{"formula": "CdCo₂F₆ (cadmium cobalt fluoride)", "sg": "#162", "case": "(11-20)-oriented surface, d_slab = 10.3 Å", "xc": "MACE-MPA-0 (machine-learned potential)", "surface energy [J/m2]": 0.5}
{"formula": "Zr₂Ti₃Si₄ (zirconium titanium silicide)", "sg": "#14", "xc": "r2SCAN+SOC", "remark": "doubtful: it includes the strain energy of another functional's geometry", "ΔE_f [eV per atom]": -1.0}